DFT results

When Pb3Se4 (space group C2/m) (on the lattice of Sn3Se4) is calculated with DFT-PBEsol, the electronic density of states near the Fermi level (within about 0.2 eV) is 0.438 states/eV per atom.